First-principles data

Calculations on Y₃InN₄ in R3̄m with r2SCAN meta-GGA yield a shear modulus of 104 GPa and a tensile modulus of 260 GPa.